According to WC, a bromine-on-sulfur substitution in monoclinic Nb₄TaSe₂S₂ (C2/m) (on 1 of 6 sublattice sites) has a DOS within ~0.4 eV of EF of 0.545 states/eV per atom.
According to LDA, a silicon-on-palladium substitution (site 2 of 2) in D022 InPd₃ (on 1 of 24 sublattice sites) has a DOS within ~0.4 eV of EF of 0.448 states/eV per atom.
According to r2SCAN, orthorhombic AuBa₃ (Cmcm) has a lattice parameter a of 4.408 Å, a unit-cell edge length b of 15.12 Å, a unit-cell edge length c of 11.80 Å, a D_calc of 5.144 g/cm³, a mean distance to the closest neighbouring atom of 3.313 Å and a shortest interatomic distance of 3.268 Å.
According to HSE06, an iodine-on-sulfur substitution (next to 2 Hg, 1 Mg and 1 Zn) in monoclinic ordered Mg₀.₄Hg₀.₄Zn₀.₂S (Cm) (on 1 of 15 sublattice sites) has a computed largest energy gap near the Fermi level of 2.002 eV and a computed HOMO-LUMO gap of 0.000 eV.
According to r2SCAN+SOC, a neutral vacant nitrogen site in orthorhombic Nb₂CN (Cmc2₁) (32-atom host supercell) has a DOS within ~0.4 eV of EF of 0.491 states/eV per atom.
At the PET-MAD-S 1.6 (machine-learned potential) level, tetragonal BiSnInMg (P4mm) shows a volume per atom of 27 Å³/atom.
According to PBEsol, monoclinic In₂Au₃Pd₄ (C2/m) has a DOS within ~0.2 eV of EF of 0.323 states/eV per atom, a G_VRH of 38.66 GPa, a VRH Young's modulus of 107.6 GPa, a Hill-averaged Poisson ratio of 0.391, a longitudinal sound speed in the polycrystalline material of 3.931 km/s and a polycrystalline transverse sound velocity of 1.661 km/s.
According to HSE06, a neutral Ga-on-Pt antisite (site 2 of 4) in Hf2Pt9Ga (P4/mmm) (24-atom cell) has a DOS within ~0.4 eV of EF of 0.193 states/eV per atom.
At the PET-OMat-S (machine-learned potential) level, hexagonal InAuTi₄C₂ (P-6m2) shows a K0 of 136 GPa.
According to r2SCAN, monoclinic ordered Hg₀.₄Zn₀.₅Cd₀.₁S₀.₆Te₀.₄ (Cm) has a ΔE_mix vs. R3m Hg₂Cd₃S₃Te₂ and R3m Hg₂Zn₃S₃Te₂ of -2.247 meV atom⁻¹.
According to PBEsol, epsilon-TaN (P-62m) has a computed electronic band gap of 0.0 eV. In experiments on it, the band gap is 0 eV (ε, hexagonal, a metal, no gap).
At the PBEsol level, Rb3Na2AuSb2 (R-3m) shows a K0 of 19 GPa.